DFT results

r2SCAN ΔSCF run on amorphous In-Ga oxide (In:Ga = 2:1), In atom (with a share of the trapped electrons; neighbours O at 2.11, 2.16, 2.31 and 2.48 Å; nearest metal Ga at 2.65 Å; 1.61 Å from the defect) at an O vacancy holding one H (charge -1; as H on metal; the missing O was bonded to 2 In and 1 Ga; nearest metals In at 1.6 Å, Ga at 1.8 Å, In at 2.2 Å, In at 3.5 Å and In at 3.5 Å) (remark: not checked against measurements; a learned potential made the glass; it may ionize in a larger cell; metals trap two of the electrons, and in HSE06 such forms are almost never as stable as charge +1; without the cell's charged background, about 0.2 eV higher per unit of positive charge) finished: E_B(In 3d) − ⟨E_B(In 3d, defect-free film)⟩ = -0.47 eV
HSE06 ΔSCF on r2SCAN geometries run on amorphous In-Ga-Zn oxide (In:Ga:Zn = 3:1:1), In atom (neighbours O at 1.99, 2.06, 2.18, 2.29 and 2.61 Å; nearest metal In at 3.16 Å; 2.46 Å from the defect) at an O vacancy (charge +2; the missing O was bonded to 3 In; nearest metals In at 2.2 Å, In at 2.5 Å, In at 3.1 Å, Ga at 3.5 Å and In at 3.5 Å) (remark: not checked against measurements; a learned potential made the glass; without the cell's charged background, about 0.2 eV higher per unit of positive charge) finished: E_B(In 3d) − ⟨E_B(In 3d, defect-free film)⟩ = 0.88 eV
r2SCAN ΔSCF run on non-crystalline In-Ga oxide of metal composition In:Ga = 3:1, In atom (with a share of the trapped electrons; neighbours O at 2.14, 2.31, 2.31 and 2.45 Å; nearest metal In at 2.91 Å; 4.28 Å from the defect) at interstitial H (charge -1; as a hydroxyl; nearest metals Ga at 2.7 Å, Ga at 2.7 Å, In at 2.8 Å, In at 2.8 Å and Ga at 3.2 Å) (remark: not checked against measurements; a learned potential made the glass; metals trap two of the electrons, and in HSE06 such forms are almost never as stable as charge +1; includes a lasting rearrangement of the glass; without the cell's charged background, about 0.2 eV higher per unit of positive charge) finished: E_B(In 3d) − ⟨E_B(In 3d, defect-free film)⟩ = -0.14 eV